eulytite-type Bi4Ge3O12; PBE+D3; E_f -1.52 eV atom⁻¹